Calculated properties

We ran r2SCAN + spin-orbit coupling on electron transport in SnSr₂O₄ (space group P4₂/ncm) and found that its highest power factor over relaxation time (300 K) is 2.7 ×10¹⁰ W/(m K² s), its highest power factor over relaxation time (600 K) is 7.4 ×10¹⁰ W/(m K² s) and its highest power factor over relaxation time (900 K) is 13 ×10¹⁰ W/(m K² s).